DFT results

crystal & space group & system & method & remark & result \\
\hline
TiMoSn & I4/mmm, #139 & neutral molybdenum-on-titanium antisite defect, 30 atoms per supercell & DFT (PBEsol) & - & density of electronic states g(E) within roughly 0.4 eV on either side of the Fermi level 0.798 states/eV per atom \\
Co2VSi2 & I4/mmm, #139 & - & HISS & doubtful: the cells may be in different spin or electronic states, so their differences needn't come from the stated change & density of electronic states g(E) within roughly 0.4 eV on either side of the Fermi level 0.297 states/eV per atom \\
La3ScCo4Ge2Si2 & I4mm, #107 & - & DFT (PBEsol) & doubtful: it relaxed to a cell whose proportions differ from the given one's by over 8% & density of electronic states g(E) within roughly 0.4 eV on either side of the Fermi level 0.827 states/eV per atom; isotropic shear modulus μ (Hill approximation) 32.61 GPa; VRH-averaged elastic modulus E 84.62 GPa; maximum zone-centre vibrational frequency of the computational cell 366.2 cm-1; mixing energy relative to La2Co2GeSi and Sc2Co2GeSi in the P4mm structure 29.66 meV per atom; Poisson's ratio from the Hill-averaged bulk and shear moduli 0.297 \\
Sc3MnS6 & R3, #146 & titanium on the scandium site (site 1 of 3), 1/9 substitution & DFT (PBEsol) & - & density of electronic states g(E) within roughly 0.4 eV on either side of the Fermi level 0.264 states/eV per atom; DOS spin polarization near EF 70.06 %; net spin magnetic moment per cell 13 μB; largest local magnetic moment (spin contribution) 3.837 μB \\